Task: estimate the PBEsol+D3 result for a (11-20)-oriented surface of rhombohedral Mg3ZnS4 in #166 (d_slab = 9.1 Å).
Answer: IP 4.8 eV

Task: estimate the DFT (PBEsol) result for a (10-10)-oriented surface of β-niobium subnitride in #162 (d_slab = 9.1 Å).
Answer: calculated electronic band gap 0.0 eV
Measurements on bulk Nb2N (hexagonal, P63/mmc) find a band gap of 0 eV (a metal, no gap).

Q: What does DFT (PBEsol) give for a neutral vacancy on the Rb sublattice (VRb) in tetragonal Rb2CaZnF6 in #123 (30 atoms per supercell)?
A: The average outward breathing displacement of the defect's nearest neighbours is 0.108 angstrom and the largest displacement of a host atom is 0.210 angstrom.

Q: What does DFT (PBE) give for Ag substituting for Co in half-Heusler MnCoSb in F-43m (1 in 8)?
A: The DOS within ~0.4 eV of E_F is 0.593 states/eV per atom, the total magnetic moment per cell is 26.23 μB and the largest local magnetic moment (spin contribution) is 3.428 μB.

Q: What does rVV10 give for vanadium at the W position in trigonal WMoS2Te2 in #156 (on 1 of 4 sublattice sites)?
A: The energy of substitution is -0.6 eV.

Q: What does PW91 give for a (0001)-oriented surface of dhcp metallic silver (d_slab = 16.5 Å)?
A: The calculated electronic band gap is 0.0 eV.
Measurements on bulk Ag (phase not stated) find a band gap of 0 eV (a metal, no gap).

Task: estimate the DFT (PBE) result for monoclinic Au2SbAsO8 in #5 (remark: doubtful: the cell and its end members may not have kept one structure).
Answer: formation energy referenced to the C2/c phases of AuAsO4 and AuSbO4 44.12 meV atom⁻¹

Q: What does DFT (PBE) give for a neutral Mo-on-Si antisite defect (MoSi) in Cr3Si-type trimolybdenum silicide (32 atoms per supercell)?
A: The average outward breathing displacement of the defect's nearest neighbours is 0.033 angstrom and the largest displacement of a host atom is 0.034 angstrom.

Task: estimate the r2SCAN meta-GGA result for a (100)-oriented surface of monoclinic In2Al2S5O in #5 (d_slab = 13.6 Å).
Answer: IP 5.9 eV

Q: What does DFT (PBE) give for a (111)-oriented surface of CaF2-type cobalt disilicide (d_slab = 15.4 Å)?
A: The work function is 5.1 eV.
Experiment gives CoSi2 (Fm-3m) a work function of 4.62 eV (polycrystal).

Task: estimate the DFT (PBE) result for the (001) surface of AgAs2 in Pnnm (9.1 Å film).
Answer: average nearest-neighbor distance 2.535 angstrom, film thickness measured between the outermost atomic centers 7.170 angstrom and minimum nearest-neighbour distance 2.485 angstrom

Task: estimate the revTPSS result for the (010) surface of Ta2O5 in Pmmn (13.1 Å film).
Answer: IP 5.6 eV